Calculated properties

Within r²SCAN with HSE06 band edges, an interstitial Au atom (Auᵢ) in Si₂ON₂ (Cmc2₁) (remark: a lower state may be missing; the carriers may be the host's own) is found to have an E_ZPL (hole capture, initial charge 0) of 3.60 eV, a structural relaxation energy after a defect of charge 0 captures a hole of 0.98 eV, an average phonon energy for hole capture in charge state 0 of 65 meV, a lower bound to the Huang-Rhys S factor for hole capture at a centre in charge state 0 of 15.0, a classical energy barrier for hole capture by multiphonon emission at charge 0 of 1.76 eV and an emission FWHM at 300 K for hole capture in charge state 0 of 0.64 eV.
The reaction O-H* + HfCl4 → O-HfCl3* + HCl (first ligand exchange) on monoclinic ZrO₂(1̄11) ALD starting surface with 4.5 bridging hydroxyls (OH) per nm² (1.33 nm² supercell) was studied in RPBE//r²SCAN+rVV10 (remark: r2SCAN+rVV10 missed its lab check on barriers; a more strongly bound state lies off this path), where its barrier height referenced to the adsorbed state equals 1.07 eV.
An O atom (bonded to 2 In and 2 Ga; 3.13 Å from the defect) at an O vacancy holding two H (charge 0; as two H on metals; the missing O was bonded to 1 In, 1 Ga and 1 Zn; nearest metals Ga at 2.0 Å, Zn at 2.2 Å, In at 2.2 Å, Ga at 3.0 Å and Zn at 3.7 Å) in low-density a-InGaZnO₄ (ρ = 4.75 g/cm³) was studied in HSE06 on r²SCAN geometries (remark: such values missed their lab check; a learned potential made the glass), where its C_Q(¹⁷O) equals 4.01 MHz.
Within PBEsol + defect scattering theory, substitutional Mn (Mn_Al) in Al (Fm3̄m) (remark: the functionals differ widely) is found to have a specific residual resistivity (dilute limit) of 4.84 μΩ cm per at.%.
Within rev-vdW-DF2, a 4-layer stack of H-MoTe2 in AbA BcB AbA BaB stacking (stacking listed bottom to top, anions in uppercase) (remark: not checked against measurements) is found to have a mean on-site electrostatic potential of layer 2 with respect to that of layer 1 (layers labeled from the bottom) of -43.4 mV, a mean on-site electrostatic potential of layer 3 with respect to that of layer 2 (layers labeled from the bottom) of 52.6 mV and a mean on-site electrostatic potential of layer 4 with respect to that of layer 3 (layers labeled from the bottom) of -7.7 mV.
The reaction O-[C3H9Si]* + Hf(NMe2)4 → O-Hf(NMe2)3* + [C3H9Si]NMe2 (Hf(NMe2)4 = tetrakis(dimethylamido)hafnium) at a full inhibitor layer of (dimethylamino)trimethylsilane (bound by SiMe3(NMe2) + H* → SiC3H9* + C2H7N; 2.7 per nm²) on W native oxide, modeled as a-WO₃ with 4.1 OH/nm² (surface cell area 1.46 nm²) was studied in rev-vdW-DF2//r²SCAN+rVV10 (remark: not checked against measurements; a surface atom is drawn up, over an unknown barrier; one patch of a glass that a learned potential made), where its ΔEr for forming the adsorbed products from the non-interacting reactants equals 0.49 eV and its overall energy change of reaction from isolated reactants to isolated products equals 0.50 eV.
Within r²SCAN+rVV10//rev-vdW-DF2, the decomposition of MoNF₃* to MoF₃* + N* on the Mo/N-terminated (001) surface of β-Mo₂N (remark: this method puts whole depositions too far uphill) is found to have a surface reaction energy ΔE, each adsorbate in its own cell of 0.64 eV.
the dissociation of adsorbed RuF₃ into adsorbed RuF₂ and adsorbed F on the Ru/Si-terminated (110) surface of CsCl-type RuSi was studied in rev-vdW-DF2 (remark: this method missed its lab check), where its activation barrier relative to the adsorbed reactant equals 0.28 eV.
Within ωB97M-V/SMD//B3LYP-D4 with 12 explicit outer waters and a learned potential's vibrations, the aqueous conversion of [In(C2H3O2)2(H2O)4]⁺ (octahedral, singlet, ligand bound by 2 carboxyl O) to [In(C2H3O2)2(H2O)5]⁺ (pentagonal bipyramidal, singlet, ligand bound by 2 carboxyl O) (balanced by liquid water; ligand, in any protonation state: acetate) (remark: not checked against measurements; unsure by about 10 kJ/mol) is found to have a standard ΔG at 25 °C of 30.0 kJ mol⁻¹.
the protonolysis reaction Al(CH₃)₃ + HN(CH₃)₂ → Al(N(CH₃)₂)(CH₃)₂ + CH₄ in the gas phase was studied in PW6B95-D3(BJ)//ωB97X-D3(BJ) (remark: the same calculation in ωB97M-V missed its lab check on activation energies), where its activation enthalpy at 298 K relative to the separated reactants on the singlet surface equals 8.7 kJ mol⁻¹.
Within HSE06 hybrid DFT, V_O near the a-SiO₂/a-InGaZnO₄ interface (3-coordinated site (all In) in amorphous InGaZnO₄, 1.2 Å away from interface 2) (remark: one site in one model; one charge is only metastable; the glass itself may hold the carrier; not converged with the cell's size; an unsure charge correction; this method missed its lab check) is found to have an Et − Ev (0/-2), a-InGaZnO₄ of 3.05 eV, a separation between the amorphous InGaZnO₄ conduction-band edge and the 0/-2 trap level, EC − Et of -0.43 eV, an Et − Ev (0/-2), a-SiO₂ of 4.21 eV and a separation between the amorphous SiO₂ conduction-band edge and the 0/-2 trap level, EC − Et of 3.26 eV.
An Al atom (bonded to 12 Ti at 2.82 to 3.06 Å; 4.1 Å into the electrode from the electrode's outer plane) in a stack of monoclinic HfO2(001) between Ti3AlC(001) electrodes was studied in LAK ΔSCF on r²SCAN geometries (remark: atoms' shifts narrowly missed their lab check; one small model of the interface; the stack's own moments are left out), where its BE(Al 2p) from the Fermi level after calibration against a single measured line equals 72.18 eV.
Within HSE06 ΔSCF on r²SCAN geometries, the As-C pair (As_Si–C_O) in α-quartz SiO₂ (P3₂21) (charge -1, atom: C with 1 O at 1.44 Å, 1 Si at 1.77 Å and 1 As at 1.79 Å, part of the defect) (remark: such values missed their lab check) is found to have a C 1s core-level shift with respect to C_Si in the 0 charge state of -9.90 eV.
Within optB88-vdW//r²SCAN+rVV10, the reaction [C6H4N3]* + Ru(tmm)(CO)3 → [C6H4N3]Ru(tmm)(CO)2* + CO (Ru(tmm)(CO)3 = tricarbonyl(trimethylenemethane)ruthenium) at a full inhibitor layer of benzotriazole (bound by benzotriazole + NH2* → C6H4N3* + NH3; 3.4 per nm²) on amorphous Si₃N₄ with 4.3 NH₂ and 4.3 NH per 100 Å² of surface (surface cell area 1.16 nm²) (remark: not checked against measurements; from a constrained structure, not a true saddle; its edge-sharing tetrahedra may be unusually reactive; one patch of a glass that a learned potential made; the slab has a lower form) is found to have an ETS relative to the separated reactants of 3.15 eV and a surface reaction barrier starting from the adsorbed state of 3.94 eV.
Within r2SCAN meta-GGA, an In atom (bonded to 5 O at 2.07 to 2.18 Å) in amorphous mixed oxide of indium, gallium and zinc in the atomic proportions 10:1:1 (melt-quench model no. 2, without defects) (remark: such values missed their lab check, which had only other elements; a learned potential made the glass) is found to have a C_Q(¹¹⁵In) of -133 MHz and an EFG asymmetry parameter η of 0.88.
Within optB88-vdW//r²SCAN+rVV10, the reaction [I]* + Hf(NMe2)4 → NMe2* + [I]Hf(NMe2)3* (Hf(NMe2)4 = tetrakis(dimethylamido)hafnium) at a full inhibitor layer of iodoethane (bound by EtI → C2H4* + I* + ½ H2; 2.5 per nm²), less one molecule per cell, on bare Ru(0001) (1.57 nm² cell) (remark: not checked against measurements) is found to have an ETS relative to the separated reactants of -0.15 eV, a surface reaction barrier starting from the adsorbed state of 0.67 eV, a ΔEr for forming the adsorbed products from the non-interacting reactants of -0.50 eV and an overall energy change of reaction from isolated reactants to isolated products of 0.95 eV.
Dichlorobis(cyclopentadienyl)hafnium adsorbed on a full inhibitor layer of acetic acid (bound by AcOH → C2H3O2* + ½ H2; 7.4 per nm²) on bare W(110) (1.48 nm² cell) was studied in r²SCAN+rVV10, where its nearest-neighbor distance from the molecule's Hf to inhibitor H equals 3.35 Å, its height of the precursor's Hf relative to the undisturbed layer's topmost non-H atom equals 4.2 Å and its net charge of the adsorbed molecule by Bader charge analysis equals -0.03 e.
the fcc Rh(111) / δ-Ni2Si(010) junction (stacking from bottom to top, 11:2 coincidence cell, strain ≤ 1.7%, close-packed rows rotated by 1° from one crystal to the next) was studied in DFT (PBEsol) (remark: the same calculation in r2SCAN missed its lab check; an idealized interface), where its work of adhesion between the lower Rh and the upper Ni₂Si equals 4.44 J m-2.
Within r2SCAN meta-GGA, an O atom (bonded to 3 In and 1 Zn; 3.18 Å from the defect) at interstitial H (charge +1; as a hydroxyl; nearest metals Ga at 2.4 Å, Zn at 2.6 Å, Zn at 2.8 Å, Ga at 2.8 Å and In at 3.0 Å) in amorphous mixed oxide of indium, gallium and zinc in the atomic proportions 1:1:2 (remark: not checked against measurements; a learned potential made the glass; without the cell's charged background, about 0.2 eV higher per unit of positive charge; with the core hole its sign may differ) is found to have an initial-state contribution to the O 1s binding energy shift from the average over O atoms in the defect-free film of 0.28 eV and an initial-state ΔBE(O 1s) vs. the same atom without the defect of 0.02 eV.
Hf in place of one Nb atom 4.6 Å below the Nb(110) surface was studied in r²SCAN+rVV10 on rescaled rev-vdW-DF2 geometries (remark: the same calculation in rev-vdW-DF2 missed its lab check on pure metals), where its Hf-for-Nb substitution energy vs. solid hafnium and niobium equals 0.25 eV.
CH₃OH(ads) → CH₂OH(ads) + H(ads) on Mo(110) at a CH₂CHCH₂ precoverage of 2.7 nm⁻² (supercell area of 1.12 nm²) was studied in harmonic transition-state theory on r²SCAN+rVV10//rev-vdW-DF2 (remark: the same calculation in rev-vdW-DF2 missed its lab check on clean surfaces' barriers), where its base-10 logarithm of the forward reaction rate constant in s⁻¹ at 200 °C equals 5.4, its base-10 logarithm of the forward reaction rate constant in s⁻¹ at 300 °C equals 6.7, its base-10 logarithm of the forward reaction rate constant in s⁻¹ at 400 °C equals 7.6 and its log10(k_rev/s⁻¹) at 300 °C, per site at unit coverages equals 2.0.
AgO (P4₂/mmc) was studied in r²SCAN + Boltzmann transport with electron-phonon scattering (remark: this method missed its lab check), where its electrical resistivity due to phonon scattering at 295 K, current along a equals 135 μΩ cm, its phonon-limited electrical resistivity along c at 295 K equals 74.4 μΩ cm, its phonon-limited ρ (295 K, from direction-averaged σ) equals 106 μΩ cm and its λ_mfp at 295 K, from ρλ/ρe-ph equals 1.65 nm.
Within HSE06 hybrid DFT, P on Si's site in HfSiO4 (I41/amd) (net spin 0 μB at charge -1 and 1 μB at charge -2) (remark: it has rearranged away from the named sites; one charge is never the lowest (negative U); the host itself traps this carrier about as well) is found to have a charge-state transition level (-/2-) referenced to the VBM of 7.19 eV and a charge-state transition level (-/2-) under the CBM of 0.05 eV.
polar o-Hf₀.₅Zr₀.₅O₂ co-doped on the cation sublattice with Al (3.12%) and Ta (3.12%) (0 GPa, Hf₁₅Zr₁₅AlTaO₆₄ quasirandom supercell, single configuration, single domain, 1-axis on the long axis, 3-axis on the polarization vector as defined from cubic fluorite) was studied in DFT-LDA (remark: not checked against measurements), where its elastic stiffness coefficient c11 (Voigt notation) equals 398 GPa, its elastic stiffness coefficient c22 (Voigt notation) equals 401 GPa, its elastic stiffness coefficient c33 (Voigt notation) equals 388 GPa, its elastic stiffness coefficient c23 (Voigt notation) equals 135 GPa, its elastic stiffness coefficient c13 (Voigt notation) equals 124 GPa and its elastic stiffness coefficient c12 (Voigt notation) equals 159 GPa.
Within r2SCAN meta-GGA, the N dopant at the O site of amorphous In-Ga-O with cation ratio In:Ga = 2:1 (O site, originally CN = 3 with r(O–Ga) = 1.85, 1.87 Å and r(O–In) = 2.30 Å) (remark: a learned potential made the glass; not checked against measurements, and a related check on crystals missed; one site in one model; may include the glass's own relaxation) is found to have a charge-state transition level (+/-) referenced to the VBM of 1.13 eV.
ZrCl4 adsorbed on bare TiN(100) (coverage 0.86 per nm², intact) was studied in r²SCAN+rVV10, where its min. d(Cl–Ti), adsorbate Cl to surface Ti equals 2.58 Å, its min. d(Zr–N), adsorbate Zr to surface N equals 2.07 Å and its largest Zr-Cl bond length change upon adsorption equals 0.164 Å.
Within r²SCAN+rVV10, HCOOH adsorbed on amorphous Al₂O₃ with 7.2 F per nm² (associative (non-dissociative) adsorption at 0.90 nm⁻²) (remark: one small patch, and a learned potential made the glass; the surface is metastable, as it has a lower form) is found to have a min. d(O–Al), adsorbate O to surface Al of 1.89 Å, a minimum H-bond length, adsorbate O-H···F (H···acceptor distance) of 1.65 Å, a largest C-O bond length change upon adsorption of -0.060 Å, a largest O-H bond length change upon adsorption of 0.030 Å and a largest C-H bond length change upon adsorption of -0.005 Å.
LuPdIn (P6̄2m) was studied in r²SCAN + Boltzmann transport (remark: this method missed its lab check; the phonons aren't converged), where its electrical resistivity due to phonon scattering at 295 K, current along a equals 55.8 μΩ cm, its phonon-limited electrical resistivity along c at 295 K equals 25.4 μΩ cm and its orientationally averaged phonon-limited resistivity at 295 K equals 39.9 μΩ cm.
Within r²SCAN+rVV10, 1T-HfS₂ monolayer, free-standing, with adjacent upper-face and lower-face S vacancies at minimum separation and one Cu atom (at the top of the penetration barrier) (remark: the spin state depends on the k-mesh) is found to have a Hirshfeld spin moment of Cu of 0.01 μB and a total magnetisation of 1 μB.
Within r2SCAN meta-GGA, an O atom (bonded to 1 In, 1 Ga and 1 Zn; 3.18 Å from the defect) at interstitial H (charge +1; as a hydroxyl; nearest metals Ga at 2.5 Å, Zn at 2.6 Å, In at 2.8 Å, In at 2.8 Å and In at 3.0 Å) in amorphous mixed oxide of indium, gallium and zinc in the atomic proportions 2:2:1 (remark: such values missed their lab check; a learned potential made the glass) is found to have a C_Q(¹⁷O) of 4.54 MHz and an EFG asymmetry parameter η of 0.24.
An ordered monolayer of the phosphonic acid C18H39O3P (R-PO(OH)2 → RPO3H* + ½ H2, R = octadecyl) on pristine Ta(110) (1-molecule cell, 4.35 molecules/nm²) was studied in optB88-vdW on rev-vdW-DF2 geometries (remark: not checked against measurements; noisy by about 0.05 eV), where its Φ_bare equals 4.99 eV.
gaseous NClBr2 (name: dibromochloroamine) was studied in CCSD(T)//ωB97X-D3(BJ) (remark: not checked against measurements), where its adiabatic ionization potential equals 9.31 eV, its vertical electron affinity equals 1.42 eV, its AEA equals 2.43 eV and its anion VDE equals 3.34 eV.